compound  symmetry  theory  least direct gap by evGW0 [eV]
spinel Al2CdO4  -  evGW0 from r²SCAN  5.72
Al3Sr3N5  P-1  evGW0 from r²SCAN  4.10